Computed values

Task: estimate the r²SCAN+rVV10 result for 1T-platinum diselenide in P-3m1.
Answer: DOS near E_F (about ±0.2 eV) 0.140 states/eV per atom

Task: estimate the r²SCAN+D4+SOC result for ordered GaInTe2.5Se0.5 in Cm (remark: doubtful: it includes the strain energy of another functional's geometry).
Answer: E_form -0.42 eV per atom

Q: What does B3PW91 give for Cl6 Cs1 In1 Tl2 in R3?
A: The calculated VBM–CBM gap is 4.98 eV.

Task: estimate the Stillinger-Weber (force field) result for Cd5 Hg2 S6 Se1 in Imm2 (uniaxial strain ε = -2% along [100]).
Answer: lowest Γ-point phonon frequency excluding acoustic modes (imaginary reported as negative) 39.64 cm⁻¹